First-principles data

Task: estimate the r2SCAN result for HfNbN2 [Pbcm].
Answer: lightness (L*) 67, CIELAB a* -1, CIELAB b* -2 and chroma C* 2

Q: What does r²SCAN+rVV10 give for HgBi2 [C2/c]?
A: The lightness (L*) is 94, the CIELAB a* is -1, the CIELAB b* is 5 and the chroma C* is 6.

Q: What does r2SCAN give for VFeNiRh [Pmmm]?
A: The lightness (L*) is 86, the CIELAB a* is -1, the CIELAB b* is 0.00 and the chroma C* is 1.

Q: What does r2SCAN give for LaMg2Ni2 [I4/mmm]?
A: The lightness (L*) is 82, the CIELAB a* is 3, the CIELAB b* is -4 and the chroma C* is 5.

Q: What does r2SCAN give for LaRu2Ge2B [P4/mmm]?
A: The lightness (L*) is 70, the CIELAB a* is 3, the CIELAB b* is -2 and the chroma C* is 3.

Task: estimate the r2SCAN result for ordered Hf2.5Zr0.5C2 [C2/m].
Answer: lightness (L*) 71, CIELAB a* 3, CIELAB b* 5 and chroma C* 6

Q: What does r2SCAN give for HfZr2C3 [P-3m1]?
A: The lightness (L*) is 72, the CIELAB a* is 1, the CIELAB b* is 4 and the chroma C* is 5.

Q: What does r2SCAN give for ordered Ba0.5Sr0.5Pd2Si [P-6m2]?
A: The lightness (L*) is 76, the CIELAB a* is 10, the CIELAB b* is 8 and the chroma C* is 13.